Calculated properties

Si(100)-(2×1), with one Cl on each dimer atom, Al atom (bonded to 3 Cl, and to Cl of the surface) of intact adsorbed AlCl3, coverage 0.85 per nm² by r2SCAN+rVV10 => shortest Al–Cl bond 2.08 Å, maximum Al–Cl bond length 2.09 Å, adsorbate–surface Al–Cl bond length 2.56 Å, vertical distance above the highest heavy atom of the adsorbate-free surface 2.3 Å
clean Rh(111), Al atom (bonded to 2 Cl and C, and to 3 Rh of the surface) of intact adsorbed AlMeCl2, surface coverage 1.01 nm⁻² by r2SCAN+rVV10 => shortest Al–Cl bond 2.11 Å, maximum Al–Cl bond length 2.24 Å, length of the Al–C bond 2.25 Å, length of the shortest bond from aluminum to surface rhodium 2.44 Å, max. Al-Rh bond length (adsorbate-substrate) 2.78 Å, vertical distance above the highest heavy atom of the adsorbate-free surface 2.1 Å
OH-terminated amorphous SiO2 (4.1 OH nm⁻²), Al atom (in AlCl2; bonded to 2 Cl, and to 2 O of the surface) of the adsorbed product of the step O-H* + AlCl3 → O-AlCl2* + HCl, surface coverage 0.69 nm⁻² by r2SCAN+rVV10 (remark: one small patch, and a learned potential made the glass; the surface is metastable, as it has a lower form; the product may have lower forms) => shortest Al–Cl bond 2.09 Å, maximum Al–Cl bond length 2.14 Å, length of the shortest bond from aluminum to surface oxygen 1.72 Å, max. Al-O bond length (adsorbate-substrate) 1.89 Å, vertical distance above the highest heavy atom of the adsorbate-free surface 0.7 Å
AlN(0001), with three F for every four top Al atoms, Al atom (in AlCl2; bonded to 2 Cl, and to 2 F of the surface) of reacted AlCl3 (split into AlCl2 (on Al and F) and Cl (on Al)), coverage 1.00 per nm² by r2SCAN+rVV10 (remark: the slab has an unscreened polarization field; other products may be lower) => shortest Al–Cl bond 2.04 Å, maximum Al–Cl bond length 2.20 Å, adsorbate–surface Al–F bond length 1.75 Å, vertical distance above the highest heavy atom of the adsorbate-free surface 1.0 Å
adsorbate-free CoSi2(111) cut to expose an intact Si-Co-Si sandwich layer, Al atom (bonded to 3 Cl, and to Co of the surface) of intact adsorbed AlCl3, surface coverage 0.91 nm⁻² by r2SCAN+rVV10 => shortest Al–Cl bond 2.11 Å, maximum Al–Cl bond length 2.29 Å, adsorbate–surface Al–Co bond length 2.36 Å, vertical distance above the highest heavy atom of the adsorbate-free surface 1.8 Å